Calculated properties

Crystal, Space group, Case, Theory, e²qQ/h for ⁶⁹Ga [MHz], Spin density integrated over the atom's Voronoi cell [electrons]
wurtzite gallium mononitride, "P6_3mc, #186", "Li replacing Ga adjacent to Ge replacing Ga, charge 0, spin 1/2, about Cs symmetry, nucleus: Ga with 4 N at 1.93 to 1.95 Å, 1.94 Å from the atom with the most spin", r2SCAN on HSE06 geometries, 13.1, -0.006